DFT results

| formula | case | theory | remark | result |
|---|---|---|---|---|
| bare W(110) | surface W atom (bonded to 10 W, and to 2 C of the adsorbate; 0.1 Å above the adsorbate-free surface's top heavy atom) beside intact adsorbed 1,3-dimethylimidazol-2-ylidene, coverage 0.88 per nm² | PBEsol ΔSCF on r²SCAN+rVV10 geometries | its lab check passed, but had no case like this | binding energy of the W 4f7/2 photoemission line (zero at the Fermi level, calibrated using one measured line) 31.28 eV; XPS chemical shift of W 4f7/2 from the substrate component -0.11 eV |
| low-density amorphous InGaZnO4 (5.24 g/cm³) | Zn atom (bonded to 4 O at 1.91 to 2.03 Å), quenched structure 2, no defects | LAK on r²SCAN geometries | such values missed their lab check; a learned potential made the glass | zinc-67 quadrupolar coupling C_Q 20.2 MHz |
| zinc-blende SiGe | boron diffusing interstitially, an ordered alloy, path: the lowest for long-range travel, charge +1 | PBEsol | a rival form or path lies close; not checked against measurements | ΔP_min, lowest principal value of the transition-state elastic dipole tensor less the orientational average of the ground-state one (P > 0 for expansion) -8.9 eV; middle principal value of the elastic dipole difference between the transition state and the orientational average of the ground state, positive for expansion -6.8 eV; highest principal value of the activation elastic dipole tensor (saddle point minus orientation-averaged ground state, positive for expansion) 8.3 eV |
| gas-phase dissociation SiEtCl2⁻ → SiCl2⁻ + C2H5 | - | ωB97M-V//ωB97X-D3(BJ) | not checked against measurements | fragmentation energy at 0 K 2.97 eV |
| clean Ru(0001) surface | reaction RuO4 → RuO3* + O* at a full inhibitor layer of hexanethiol (bound by HexSH → C6H13S* + ½ H2; 5.7 per nm²), less one molecule per cell,, surface cell area 1.57 nm² | r²SCAN+rVV10 | not checked against measurements; an unconfirmed saddle | transition-state energy referenced to the reactants at infinite separation -4.21 eV; E_a from the adsorbed state 0.03 eV; increase in TS energy caused by the inhibitor, relative to the uninhibited surface, each at its best site 1.06 eV |
| amorphous Ga2O3 | O atom (bonded to 3 Ga; 3.85 Å from the defect) at an O vacancy (charge 0; the missing O was bonded to 4 Ga; nearest metals Ga at 1.4 Å, Ga at 2.0 Å, Ga at 2.1 Å, Ga at 2.2 Å and Ga at 3.4 Å) | LAK on r²SCAN geometries | such values missed their lab check; a learned potential made the glass | nuclear quadrupole coupling constant C_Q of ¹⁷O 5.41 MHz |
| MoO2Cl2 on NH2/H-terminated Si(100)-(2×1), one of each per dimer, with the NH2 groups all on one side of the dimer row | coverage 0.85 per nm², reacted: split into MoOCl2 (on N) and O (on Si), 1 Mo-O bond opened | r²SCAN+rVV10 | not checked against measurements; other products may be lower | adsorption energy of the reacted state relative to the gas-phase molecule (negative if exothermic) -2.43 eV |
| amorphous SiO2 with 4.1 OH per nm² | reaction O-H* + HfCl4 → O-HfCl3* + HCl at a full inhibitor layer of HCOOH (bound by HCOOH + OH* → CHO2* + H2O; 4.1 per nm²), less one molecule per cell,, 1.45 nm² cell | r²SCAN+rVV10 | not checked against measurements; one patch of a glass that a learned potential made; the slab has a lower form | transition-state energy referenced to the reactants at infinite separation -0.64 eV; E_a from the adsorbed state 0.54 eV; increase in TS energy caused by the inhibitor, relative to the uninhibited surface, each at its best site 0.09 eV; ΔE_rxn (separated reactants → adsorbed products) -0.94 eV; reaction energy between isolated reactants and isolated products -0.48 eV |